We ran RPBE on rhombohedral germanium telluride (R3m, #160) (polar rhombohedral structure, in biaxial tension in (11-20), equal strains in the plane, free along its normal) and found that its in-plane Cauchy stress (σ_1 + σ_2)/2 under 0.8% biaxial strain is 0.40 GPa, its in-plane Cauchy stress (σ_1 + σ_2)/2 under 2% biaxial strain is 0.93 GPa, its in-plane Cauchy stress (σ_1 + σ_2)/2 under 4% biaxial strain is 1.60 GPa and its in-plane Cauchy stress (σ_1 + σ_2)/2 under 6% biaxial strain is 2.06 GPa.